GGA-PBEsol gives neutral V$_{Cu}$ in AlCu in P4/mmm, tetragonal (32-atom supercell, Cu-rich conditions) a defect formation energy of 0.3 eV.
SevenNet-0 (machine-learned potential) gives a neutral B interstitial in Ga3BAs4 in P-43m (32-atom cell, from the pure elements) a defect formation energy of 1.7 eV.
GGA-PBEsol predicts that neutral Si$_{i}$ in ordered Sn$_{0.125}$Si$_{0.375}$Ge$_{0.5}$ in P-43m, cubic (32-site supercell, all Δμ = 0 relative to the elemental phases) has a defect formation energy of 3.3 eV.
r2SCAN+rVV10 gives neutral v$_{Ti}$ in TiVS$_{4}$ in P-3m1, trigonal (24-atom supercell at -2.4% equibiaxial strain parallel to (0001), pure elements as reservoirs) (remark: doubtful: it includes the strain energy of another functional's geometry) a defect formation energy of 7.3 eV.
SevenNet-0 (machine-learned potential) predicts that neutral Pd$_{Pt}$ in PtPdNi$_{2}$ in Pmmm, orthorhombic (32-site supercell, all Δμ = 0 relative to the elemental phases) has a defect formation energy of 0.3 eV.
GGA-PBE predicts that neutral Sc$_{Ga}$ in Sc$_{2}$Ta$_{2}$GaAs in F222, orthorhombic (36-site supercell, all Δμ = 0 relative to the elemental phases) has a defect formation energy of 2.5 eV.
MACE-MPA-0 (machine-learned potential) gives neutral V$_{W}$ (8-fold site) in Nb$_{2}$W$_{3}$ in Fmmm, orthorhombic (35-atom supercell, Nb-rich conditions) a defect formation energy of 3.7 eV.
r²SCAN gives a neutral Pd vacancy in L12 Pd3Fe in Pm-3m (32-atom cell, Pd-rich) (remark: doubtful: it includes the strain energy of another functional's geometry) a defect formation energy of 1.3 eV.